Formula & Space group & Case & Theory & Volume per atom [Å^3/atom] \\
\hline
Hf$_{2}$N$_{2}$OTi & #139 & external pressure of 12 GPa & PBEsol & 10.4 \\